* natrotantite (Ta₄Na₂O₁₁): r²SCAN mean Bader basin volume (Na) 9.2 Å³, mean Bader basin volume (Ta) 8.8 Å³, mean Bader basin volume (O) 13.7 Å³
* Sr3Pt3Ga8 (Immm): r²SCAN interband ε2 (3 eV) 16, interband ε2 (5 eV) 6.1
* rubidium magnesium chloride (P6₃/mmc): HSE computed band gap 6.45 eV
* V3Al (P21/m): r²SCAN nearest neighbours (V–V) 2.50 Å, nearest neighbours (V–Al) 2.61 Å
* ZrTi2PdO (I4/mcm): r²SCAN formation energy -1.45 eV per atom
* Fe3Ir (Immm): r²SCAN interband ε2 (3 eV) 17, interband ε2 (5 eV) 7.8
* Al₄ZnNi₂La (Immm): r²SCAN states at the Fermi level 0.36 per eV per atom
* GeIrS₄ (C2/m): r²SCAN+rVV10 resistivity times mean free path along worst axis 45.9 ×10⁻¹⁶ Ω m²
* GaPd₂Gd (Pnma): r²SCAN (remark: metallic, and in good metals electrons carry most of the heat) bulk over shear modulus 3.35, longitudinal sound speed 4.04 km/s, transverse sound speed 1.86 km/s, mean sound speed 2.10 km/s, Debye temperature 237 K, minimum lattice thermal conductivity 0.62 W/(m K)
* GdSI (Pmmn): r²SCAN+rVV10 electron effective mass 6.20 electron masses
* CrPSe₃S (C2/m): r²SCAN+rVV10 energy above hull 12 meV/atom, cohesive energy 3.54 eV/atom, density 4.34 g/cm³
* SnAl₃Hf₁₂ (P4/mmm): r²SCAN electrons per atom (filled shells, Sn 5p) 3.0, band centre from the Fermi level (filled shells, Sn 5p) -3.28 eV
* CeNaSeS (R3m): HSE computed least direct gap 2.94 eV
* clinoenstatite (magnesium metasilicate) (P2₁/c): GW (G0W0@r²SCAN) computed band gap 8.43 eV; vs experiment: MgSiO3 (enstatite, Pbca): band gap 8.8 eV (300 K, normal-incidence specular reflectance)
* La3P2Te (P-3m1): r²SCAN+rVV10 (remark: metallic, and in good metals electrons carry most of the heat) bulk over shear modulus 1.73, longitudinal sound speed 4.73 km/s, transverse sound speed 2.70 km/s, mean sound speed 3.00 km/s, Debye temperature 289 K, minimum lattice thermal conductivity 0.59 W/(m K)
* HfZrMo (I4mm): r²SCAN sizes of spin moments (with spin-orbit coupling, Hf) 0.17 μB, sizes of spin moments (with spin-orbit coupling, Zr) 0.21 μB, net spin moment (with spin-orbit coupling) 0.69 μB per formula unit